Crystal; Space group; System; Method; Result
Si7C; Pmm2; +1.2% uniaxial strain along [010]; Tersoff (force field); "energy relative to the unstrained cell 1.262 meV/atom; uniaxial stress, positive in tension 1.990 GPa"
infinite-layer NiLaO2; -; under biaxial strain of -2.4% in the (001) plane; PET-OMat-S (machine-learned potential); "energy relative to the unstrained cell 18.49 meV/atom; mean in-plane stress, positive in tension -9.504 GPa"